1. tetragonal Pb4Te3S (space group P4/mmm): HSE06 computed least direct gap 0.55 eV, computed band gap with spin-orbit coupling 0.00 eV
2. trigonal TlVS2O8 (space group P-3): r2SCAN+U energy above hull 0.0 meV/atom, density 4.37 g/cm³, formation energy with spin-orbit coupling -1.764 eV/atom
3. trigonal Zn2Au2AgMg (space group P-3m1): r2SCAN elastic constant (C11) 178 GPa, elastic constant (C12) 101 GPa, elastic constant (C13) 65.0 GPa, elastic constant (C33) 136 GPa, elastic constant (C44) 29.0 GPa, elastic constant (C14) -2.2 GPa
4. hexagonal LaRb2F6 (space group P-62m): r2SCAN nearest neighbours (La–F) 2.42 Å, nearest neighbours (Rb–F) 2.77 Å
5. Ba2Ge3 (space group Imm2): r2SCAN nearest neighbours (Ge–Ge) 2.45 Å, nearest neighbours (Ba–Ge) 3.42 Å
6. CoSn2O5 (space group Cmcm): r2SCAN+U mean Bader basin volume (Co) 10.3 Å³, mean Bader basin volume (Sn) 10.5 Å³, mean Bader basin volume (O) 14.5 Å³
7. cubic Co3U3Sb4 (space group I-43d): r2SCAN mean Bader charge (U) 1.41 e, mean Bader charge (Co) -0.54 e, mean Bader charge (Sb) -0.65 e
8. Sr3Ca (space group I4/mmm): r2SCAN energy of formation 0.01 eV per atom
9. Li2SeCl6 (space group R-3): r2SCAN+rVV10 mean Bader charge (Li) 0.91 e, mean Bader charge (Se) 1.28 e, mean Bader charge (Cl) -0.52 e
10. Sr2MgAu4Ga3 (space group P-4m2): r2SCAN mean Bader charge (Sr) 1.44 e, mean Bader charge (Mg) 1.51 e, mean Bader charge (Au) -1.29 e, mean Bader charge (Ga) 0.26 e
11. NaSCN·2H2O (space group P-1): r2SCAN + SOC r2SCAN gap with the coupling 4.92 eV
12. NaBaP3O6N3H3 (space group C2/m): r2SCAN shifted to the HSE06 gap onset of direct absorption at 1 per μm 7.69 eV, computed onset above band gap 1.10 eV, onset of direct absorption at 10 per μm 8.27 eV, direct absorption at 589 nm 0.00 per μm, efficiency of an ideal solar cell 0.5 μm thick by direct absorption 0.0 %
13. monoclinic ULi2Cs2Se4 (space group C2/m): r2SCAN+rVV10 shifted to the HSE06 gap refractive index at long wavelengths 2.10, electronic permittivity 4.42, refractive index at 589 nm 2.19, birefringence at long wavelengths 0.089, birefringence at 589 nm 0.117, Abbe number 16
14. monoclinic CdCu2GeSeS3 (space group Cm): r2SCAN volume 20.6 Å³ per atom
15. tetragonal Ir2CsSb2 (space group I4/mmm): r2SCAN+rVV10 mean Bader charge (Cs) 0.71 e, mean Bader charge (Ir) -0.66 e, mean Bader charge (Sb) 0.31 e
16. monoclinic MnAg5Se5 (space group C2/m): r2SCAN electrons per atom (filled shells, Ag 4d) 9.8, band centre from the Fermi level (filled shells, Ag 4d) -4.14 eV, electrons per atom (filled shells, Mn 3d) 5.3, band centre from the Fermi level (filled shells, Mn 3d) -3.46 eV, electrons per atom (filled shells, Se 4p) 4.8, band centre from the Fermi level (filled shells, Se 4p) -3.20 eV
17. La4PdPt3 (space group Pmm2): r2SCAN mean Bader charge (La) 1.48 e, mean Bader charge (Pd) -1.26 e, mean Bader charge (Pt) -1.55 e
18. monoclinic AlIn5 (space group Cm): r2SCAN reflectance (450 nm) 88 %, reflectance (550 nm) 88 %, reflectance (633 nm) 87 %, reflectance (650 nm) 87 %
19. CaLaMg6 (space group Amm2): r2SCAN shear modulus 15.4 GPa, Young's modulus 40.0 GPa, Poisson ratio 0.30, density 2.46 g/cm³, hydrostatic bulk modulus 33.1 GPa, universal anisotropy index 1.3
20. KTlAg2Br6 (space group R3): r2SCAN+rVV10 field gradient Vzz (K) 0.58 ×10²¹ V/m², field gradient's asymmetry (K) 0.00, quadrupole coupling size (K) 0.842 MHz, highest NQR line (K) 0.421 MHz, field gradient Vzz (Tl) -0.148 ×10²¹ V/m², field gradient's asymmetry (Tl) 0.00
21. monoclinic PaCuBO5 (space group C2/c): r2SCAN distance to the next valence band of its spin 0.00 eV
22. LaY4Bi5 (space group Immm): r2SCAN+rVV10 energy of formation -1.16 eV per atom
23. trigonal YCaNaCl6 (space group P-31c): r2SCAN + SOC valence spin splitting 0.00 meV, valence spin splitting coefficient α 0.00 eV Å, conduction spin splitting 0.00 meV, conduction spin splitting coefficient α 0.00 eV Å
24. Sr2MgAg3 (space group Fmmm): r2SCAN nearest neighbours (Mg–Ag) 2.74 Å, nearest neighbours (Sr–Ag) 3.45 Å